{"compound": "Cd3S2Te", "space_group": "Cm", "system": "neutral V_Te center (site 2 of 2), supercell size: 36 atoms", "method": "OFR2", "calculated widest DOS gap near the Fermi level EF [eV]": 1.001, "calculated energy gap between occupied and unoccupied states [eV]": 1.001}
{"compound": "TiNb2TaC4", "space_group": "P4/mmm", "method": "MACE-MPA-0 (machine-learned potential)", "formation energy from the elements [eV/atom]": -0.68}
{"compound": "Au5Ga2Ge2", "space_group": "C2/m", "system": "Cd_Ga center, substitution level 1/6", "method": "r2SCAN+SOC", "remark": "doubtful: it includes the strain energy of another functional's geometry", "substitution energy [eV]": -0.06}
{"compound": "MgPd3Au3(0001) slab", "space_group": "P6_3/m", "system": "d_slab = 9.3 Å", "method": "DFT-r2SCAN", "mean nearest-neighbour distance [Å]": 2.777, "z_max − z_min of the slab's atomic positions [Å]": 7.140, "shortest interatomic contact [Å]": 2.773}
{"compound": "TaCoNi2(1 0 0) slab", "space_group": "I-4m2", "system": "d_slab = 5.4 Å", "method": "DFT-r2SCAN", "D(E) averaged from about 0.2 eV below to about 0.2 eV above EF [states/eV per atom]": 1.228}
{"compound": "Hf4ZrS8Te2", "space_group": "C2/m", "system": "2D slab, 1 layer thick", "method": "BEEF-vdW", "EA [eV]": 5.21}
{"compound": "AlIn3PAsSb2", "space_group": "Amm2", "method": "r2SCAN+rVV10", "remark": "doubtful: it includes the strain energy of another functional's geometry", "formation energy from the elements [eV/atom]": -0.25}
{"compound": "K2ScTlI6", "space_group": "R3", "system": "Br_I center (site 2 of 2), substitution level 1/24", "method": "PET-OMat-S (machine-learned potential)", "substitution energy [eV]": -0.60}